DFT results

TlTiSbO6 [P312] by r2SCAN+rVV10 -> density 7.14 g/cm³, energy above competing phases 34 meV/atom, cohesive energy 4.99 eV/atom
cubic Y2O3 [Ia-3] by HSE06 -> calculated least direct gap 5.68 eV; vs measured: band gap = 5.6 eV (cubic)
ThSi [I41/amd, No. 141] by revTPSS -> magnetic moment 0.00 μB per atom
TaMo4 [I4/m] by r2SCAN -> volume 16.0 Å³ per atom
RhInSb [F-43m] by r2SCAN -> bulk modulus 113 GPa
MgGeTa2Mo2O12 [Cmmm] by r2SCAN+rVV10 -> density 7.14 g/cm³, energy above competing phases 71 meV/atom, cohesive energy 6.37 eV/atom
LiGa3Te5 [P213, No. 198] by r2SCAN+rVV10 -> formation energy -0.51 eV per atom
ScBO [P-3m1, No. 164] by r2SCAN+rVV10 -> volume 11.9 Å³ per atom
W3Mo3Ge2Si10 [Cmmm, No. 65] by r2SCAN -> density 8.55 g/cm³, cohesive energy 5.60 eV/atom, states at Fermi level 0.068 per eV per atom
LiBi3SiO7 [P63, No. 173] by HSE06 -> formation energy -1.68 eV per atom
SnSe2 [Fd-3m, No. 227], carriers: electrons by HSE06 with spin-orbit coupling where it matters, at 300 K -> density-of-states mass of the electrons in HSE06 0.50 mₑ
Cu55Au4Si7 [P-1, No. 2] by r2SCAN -> formation energy -0.02 eV per atom
Mg15Hf16WN32 [Pmm2] by r2SCAN -> calculated band gap with spin-orbit coupling 0.19 eV
K8Mg8RhBi7 [P4mm, No. 99] by r2SCAN+rVV10 -> density 4.47 g/cm³, cohesive energy 2.40 eV/atom
SnSiO4 [I41/amd, No. 141] by HSE06 -> calculated least direct gap 4.25 eV
KAg2Au3(10-11) surface [P6/mmm, No. 191], sites: 2 by RPA, on RPBE's structures (remark: relaxed again to a volume 8% larger than its try's) -> adsorption energy of CO in the RPA -0.27 eV
Mg3GeS4 [Cmmm, No. 65] by r2SCAN+rVV10 -> formation energy -1.28 eV per atom
WMoSe2S2 [Cmc21, No. 36] by HSE06+D3 -> volume 19.5 Å³ per atom
Nb2GaGe2Si(001) surface [Pmma, No. 51] by r2SCAN -> surface energy 0.97 J/m²
MgTe6O13 [R-3, No. 148] by r2SCAN -> bulk modulus 47 GPa
Zn2AlSbSe2 [Imm2, No. 44] by r2SCAN -> density 4.86 g/cm³, energy above competing phases 22 meV/atom, cohesive energy 2.99 eV/atom
KV4S8 [R3m], (20-25) surface, another cut by r2SCAN -> surface energy 0.23 J/m²
NaY2F7 [R-3m, No. 166] by r2SCAN+U, at the ground state's structure -> estimated depth of Ce³⁺'s 5d level below the conduction band 1.46 eV
KCo4Ga5 [P4/nmm] by r2SCAN+rVV10 -> largest atomic moment 1.06 μB, magnetisation 0.00 T, size of the spin polarisation at Fermi level 0.00 %
SiSe2 [I-42d, No. 122], point defect As(Se) by the study of a defect (r2SCAN, along one configuration coordinate) -> room-temperature width of the acceptor's emission band 0.38 eV, defect's Huang-Rhys factor 8.8
Ba2Al2Si2O8Te [R-3, No. 148] by r2SCAN -> density 3.74 g/cm³, energy above competing phases 19 meV/atom, cohesive energy 6.14 eV/atom
Zn12Sn5Si7N24 [C2, No. 5] by r2SCAN -> shear modulus 97 GPa, Young's modulus 247 GPa
Nb12O29(001) surface [C2/m, No. 12] by r2SCAN -> surface energy 0.58 J/m²
Y4Cu2O9 [P-421c] by r2SCAN+U -> shear modulus 72 GPa, Young's modulus 184 GPa
AgGaSi3H2Cl3 [P-1, No. 2] by r2SCAN -> magnetic moment 0.00 μB per atom
Li3Cr2(AsO4)3 [Ia-3d, No. 230] by r2SCAN+U -> formation energy -1.95 eV per atom
SrMg2Se3 [P-3m1, No. 164] by r2SCAN -> electronic permittivity by r2SCAN 5.54